First-principles data

PbVO2H2F3 [P-1] / r2SCAN+U+rVV10 shifted to the HSE06 gap / refractive index at 589 nm (at 28° from a): 1.75 / refractive index at 589 nm (at 38° from c): 1.80 / refractive index at 589 nm (at 30° from b): 1.82
Na2PdF4 [P21/c] / r2SCAN shifted to the HSE06 gap / refractive index at 589 nm (at 29° from a): 1.49 / refractive index at 589 nm (at 33° from c): 1.58 / refractive index at 589 nm (along b): 1.59
C16H18Cl2N4 [P-1] / r2SCAN+rVV10 shifted to the HSE06 gap / refractive index at 589 nm (at 34° from c): 1.57 / refractive index at 589 nm (at 16° from b): 1.81 / refractive index at 589 nm (at 49° from a): 1.92
C11H9N3O [P-1] / r2SCAN+rVV10 shifted to the HSE06 gap / refractive index at 589 nm (at 24° from b): 1.55 / refractive index at 589 nm (at 16° from a): 2.00 / refractive index at 589 nm (at 24° from c): 2.20
ordered Rb0.5K1.5S [Pmc21] / r2SCAN+rVV10 shifted to the HSE06 gap / refractive index at 589 nm (along a): 1.89 / refractive index at 589 nm (along b): 1.91 / refractive index at 589 nm (along c): 1.90
GaZnON [Pmc21] / r2SCAN shifted to the HSE06 gap / refractive index at 589 nm (along a): 2.31 / refractive index at 589 nm (along b): 2.24 / refractive index at 589 nm (along c): 2.25
ZrCu2Cs2S4 [C222] / r2SCAN+rVV10 shifted to the HSE06 gap / refractive index at 589 nm (along a): 2.43 / refractive index at 589 nm (along b): 2.24 / refractive index at 589 nm (along c): 2.43
C24H28N2O6 [P-1] / r2SCAN+rVV10 shifted to the HSE06 gap / refractive index at 589 nm (at 15° from a): 1.56 / refractive index at 589 nm (at 31° from b): 1.87 / refractive index at 589 nm (at 14° from c): 1.92
VKCl3 [P63/mmc] / r2SCAN+U+rVV10 shifted to the HSE06 gap / refractive index at 589 nm (across c): 1.75 / refractive index at 589 nm (along c): 1.82
AlGaMgS4 [I-4] / r2SCAN shifted to the HSE06 gap / refractive index at 589 nm (across c): 2.22 / refractive index at 589 nm (along c): 2.23
NaCm(SeO4)2 [P-1] / r2SCAN shifted to the HSE06 gap / refractive index at 589 nm (at 21° from c): 1.76 / refractive index at 589 nm (at 8° from b): 1.76 / refractive index at 589 nm (at 16° from a): 1.81
MgZnMnSiO6 [Cmce] / r2SCAN+U shifted to the HSE06 gap / refractive index at 589 nm (along a): 1.97 / refractive index at 589 nm (along b): 2.00 / refractive index at 589 nm (along c): 1.99
InNaK2As2 [Ibam] / r2SCAN+rVV10 shifted to the HSE06 gap / refractive index at 589 nm (along a): 3.11 / refractive index at 589 nm (along b): 3.16 / refractive index at 589 nm (along c): 3.33
NiFe3Cr2P6O24 [P1] / r2SCAN+U shifted to the HSE06 gap / refractive index at 589 nm (at 41° from a): 1.03 / refractive index at 589 nm (nearly perpendicular to the ac plane): 1.30 / refractive index at 589 nm (at 13° from c): 1.74
Rb2CaSi4O10 [P-1] / r2SCAN shifted to the HSE06 gap / refractive index at 589 nm (at 25° from b): 1.54 / refractive index at 589 nm (at 41° from a): 1.54 / refractive index at 589 nm (at 16° from c): 1.55
PaTiI6 [P-31m] / r2SCAN+U+rVV10 shifted to the HSE06 gap / refractive index at 589 nm (across c): 2.15 / refractive index at 589 nm (along c): 2.78
C19H14Cl2O3 [P21] / r2SCAN+rVV10 shifted to the HSE06 gap / refractive index at 589 nm (at 27° from a): 1.68 / refractive index at 589 nm (along b): 1.77 / refractive index at 589 nm (at 29° from c): 1.95
ordered Hg0.5Zn0.5Te [Pmn21] / r2SCAN+rVV10 shifted to the HSE06 gap / refractive index at 589 nm (along a): 3.31 / refractive index at 589 nm (along b): 3.43 / refractive index at 589 nm (along c): 3.32
PmNaSe2 [R-3m] / r2SCAN+rVV10 shifted to the HSE06 gap / refractive index at 589 nm (across c): 2.62 / refractive index at 589 nm (along c): 2.44
Cr3Co2O12 [Pbcn] / r2SCAN+U shifted to the HSE06 gap / refractive index at 589 nm (along a): 2.43 / refractive index at 589 nm (along b): 2.77 / refractive index at 589 nm (along c): 2.61
VOF [P21/c] / r2SCAN+U shifted to the HSE06 gap / refractive index at 589 nm (nearly perpendicular to the bc plane): 1.93 / refractive index at 589 nm (along b): 2.05 / refractive index at 589 nm (at 4° from c): 2.06
TiAg2GeO5 [Cmc21] / r2SCAN shifted to the HSE06 gap / refractive index at 589 nm (along a): 2.29 / refractive index at 589 nm (along b): 2.27 / refractive index at 589 nm (along c): 2.25
PtCoSr3O6 [C2/c] / r2SCAN+U shifted to the HSE06 gap / refractive index at 589 nm (along b): 2.08 / refractive index at 589 nm (at 34° from c): 2.08 / refractive index at 589 nm (at 37° from a): 2.18
ordered BPNBr2Cl3 [Cmce] / r2SCAN+rVV10 shifted to the HSE06 gap / refractive index at 589 nm (along a): 1.84 / refractive index at 589 nm (along b): 1.84 / refractive index at 589 nm (along c): 1.76